Calculated properties

Within vdW-DF-cx, tetragonal ZrNi2Si2 (100) (I4/mmm, #139) (9.3 Å thick film) (remark: doubtful: it includes the strain energy of another functional's geometry) is found to have a surface energy of 2.72 J/m2.

PtNi2Sn4 (R-3m) was studied in r2SCAN+rVV10 (remark: doubtful: it includes the strain energy of another functional's geometry), where its formation energy equals -0.33 eV/atom.